DFT results

Task: estimate the HSE06 hybrid DFT result for MgSc$_{2}$HfO$_{6}$ (R$\bar{3}$).
Answer: density 5.318 g/cm³, mean distance to the nearest neighbour 2.063 Å, lattice constant a 5.394 Å, lattice constant c 14.45 Å and mean distance from the Sc site to its 3 nearest neighbours 2.051 Å

Task: estimate the r2SCAN meta-GGA result for CaGeTeSe (P2/m).
Answer: density 4.837 g/cm³, mean distance to the nearest neighbour 2.983 Å, lattice constant a 7.364 Å, lattice constant b 4.249 Å, lattice constant c 7.425 Å and β of the conventional cell 109.3 °

Task: estimate the r2SCAN meta-GGA result for InGa2AlP4 (I-42m).
Answer: density 3.899 g/cm³, mean distance to the nearest neighbour 2.387 Å, lattice constant a 5.564 Å, lattice constant c 11.14 Å and mean distance from the P site to its 4 nearest neighbours 2.413 Å

Task: estimate the r2SCAN meta-GGA result for In$_{2}$Ga$_{5}$AlAs$_{8}$ (P3m1).
Answer: density 5.173 g/cm³, mean distance to the nearest neighbour 2.486 Å, lattice constant a 4.071 Å, lattice constant c 26.94 Å and mean distance from the As site to its 4 nearest neighbours 2.505 Å

Q: What does r2SCAN meta-GGA give for InAl$_{5}$As$_{4}$Bi$_{2}$ (P3m1)?
A: The density is 5.037 g/cm³, the mean distance to the nearest neighbour is 2.548 Å, the lattice constant a is 4.188 Å, the lattice constant c is 21.00 Å and the mean distance from the Bi site to its 4 nearest neighbours is 2.724 Å.

Task: estimate the HSE06 hybrid DFT result for Cs4KClI4 (Immm).
Answer: density 3.418 g/cm³, mean distance to the nearest neighbour 3.657 Å, lattice constant a 5.227 Å, lattice constant b 7.712 Å, lattice constant c 26.85 Å and mean distance from Cs to its 6 nearest neighbours 3.821 Å

Q: What does r2SCAN meta-GGA give for NbCoSi (F$\bar{4}$3m)?
A: The density is 6.809 g/cm³, the mean distance to the nearest neighbour is 2.424 Å, the lattice constant a is 5.599 Å and the mean distance from the Nb site to its 4 nearest neighbours is 2.424 Å.

Task: estimate the r2SCAN meta-GGA result for In$_{2}$TeN (P4/mmm).
Answer: density 6.904 g/cm³, mean distance to the nearest neighbour 2.805 Å, mean distance from Te to its 6 nearest neighbours 2.816 Å and mean distance from N to its 6 nearest neighbours 2.816 Å

Q: What does HSE06 hybrid DFT give for In2GaAlSb3As (P1)?
A: The density is 5.266 g/cm³, the mean distance to the nearest neighbour is 2.599 Å, the lattice constant a is 6.240 Å, the lattice constant b is 6.242 Å, the lattice constant c is 7.598 Å and the mean distance from In to its 4 nearest neighbours is 2.781 Å.

Task: estimate the DFT (PBEsol) result for Rb$_{2}$SF$_{4}$Cl$_{2}$ (I4/m).
Answer: density 2.682 g/cm³, mean distance to the nearest neighbour 2.169 Å, lattice constant a 6.834 Å, lattice constant c 9.276 Å and mean distance from the Rb site to its 4 nearest neighbours 2.814 Å

Q: What does r2SCAN meta-GGA give for TeO3 (P6322)?
A: The density is 6.686 g/cm³, the mean distance to the nearest neighbour is 1.925 Å, the lattice constant a is 4.761 Å, the lattice constant c is 4.444 Å and the shortest distance from Te to another atom is 1.925 Å.
In the lab, TeO3 (amorphous, α) shows a density of 5.075 g/cm³ (289 K).

Q: What does r2SCAN meta-GGA give for ZnPtPd$_{2}$ (P4/mmm)?
A: The density is 13.46 g/cm³, the mean distance to the nearest neighbour is 2.738 Å, the lattice constant a is 3.872 Å, the lattice constant c is 3.894 Å and the mean distance from the Zn site to its 12 nearest neighbours is 2.743 Å.

Task: estimate the r2SCAN meta-GGA result for YAgTe2 (P-3m1).
Answer: density 6.489 g/cm³, mean distance to the nearest neighbour 3.058 Å, lattice constant a 4.357 Å, lattice constant c 7.036 Å and mean distance from the Te site to its 6 nearest neighbours 3.070 Å
Experimentally, YAgTe2 (trigonal, CuScS2 type, P3m1) has a density of 6.6 g/cm³ (X-ray).

Task: estimate the r2SCAN meta-GGA result for ScGaO$_{3}$ (R$\bar{3}$).
Answer: density 5.080 g/cm³, mean distance to the nearest neighbour 1.966 Å, lattice constant a 5.157 Å, lattice constant c 13.86 Å and mean distance from the Ga site to its 6 nearest neighbours 2.011 Å

Q: What does r2SCAN meta-GGA give for B2 HfNi (Pm-3m)?
A: The density is 12.47 g/cm³, the mean distance to the nearest neighbour is 2.737 Å, the lattice constant a is 3.161 Å and the mean distance from the Hf site to its 8 nearest neighbours is 2.737 Å.

Q: What does r2SCAN meta-GGA give for NaLi$_{5}$Br$_{2}$I$_{4}$ (Cmmm)?
A: The density is 3.815 g/cm³, the mean distance to the nearest neighbour is 2.829 Å, the lattice constant a is 5.920 Å, the lattice constant b is 18.05 Å, the lattice constant c is 5.907 Å and the mean distance from Na to its 6 nearest neighbours is 2.996 Å.

Task: estimate the r2SCAN meta-GGA result for HfPd$_{2}$Ag (P4/mmm).
Answer: density 12.38 g/cm³, mean distance to the nearest neighbour 2.797 Å, lattice constant a 4.417 Å, lattice constant c 3.433 Å and mean distance from the Hf site to its 12 nearest neighbours 2.906 Å

Task: estimate the r2SCAN meta-GGA result for RbCaAt$_{3}$ (P6$_{3}$/mmc).
Answer: density 5.037 g/cm³, mean distance to the nearest neighbour 3.434 Å, lattice constant a 8.645 Å, lattice constant c 7.696 Å and mean distance from the Rb site to its 12 nearest neighbours 4.435 Å

Task: estimate the r2SCAN meta-GGA result for ZnHg$_{7}$SSe$_{7}$ (P3m1).
Answer: density 7.548 g/cm³, mean distance to the nearest neighbour 2.614 Å, lattice constant a 4.294 Å, lattice constant c 28.31 Å and mean distance from the Zn site to its 4 nearest neighbours 2.541 Å

Task: estimate the r2SCAN meta-GGA result for Ca2ZnNi2 (Immm).
Answer: density 4.616 g/cm³, mean distance to the nearest neighbour 2.666 Å, lattice constant a 4.127 Å, lattice constant b 5.242 Å, lattice constant c 8.744 Å and mean distance from the Zn site to its 4 nearest neighbours 2.462 Å

Task: estimate the r2SCAN meta-GGA result for lithium thioindate (I4/mcm).
Answer: density 3.703 g/cm³, mean distance to the nearest neighbour 2.634 Å, lattice constant a 7.153 Å, lattice constant c 6.517 Å and mean distance from the Li site to its 10 nearest neighbours 3.114 Å
As measured, LiInS2 (Pna21) has a density of 3.52 g/cm³ (single crystal, as-grown, yellowish).

Task: estimate the DFT (PBEsol) result for Al$_{2}$TaC$_{3}$ (P$\bar{3}$m1).
Answer: density 7.372 g/cm³, mean distance to the nearest neighbour 2.154 Å, lattice constant a 3.066 Å, lattice constant c 7.500 Å and mean distance from the Al site to its 6 nearest neighbours 2.164 Å

Q: What does HSE06 hybrid DFT give for Sb2OSeS (P1) (remark: doubtful: the cells may differ in a second way, such as a distortion that only some of them made, so their differences needn't come from the stated change)?
A: The density is 4.831 g/cm³, the lattice constant a is 4.155 Å, the lattice constant b is 6.232 Å and the lattice constant c is 10.20 Å.

Q: What does DFT (PBEsol) give for Cu$_{2}$GeS$_{4}$ (I$\bar{4}$2m)?
A: The density is 4.178 g/cm³, the mean distance to the nearest neighbour is 2.230 Å, the lattice constant a is 5.062 Å, the lattice constant c is 10.17 Å and the mean distance from the Cu site to its 4 nearest neighbours is 2.227 Å.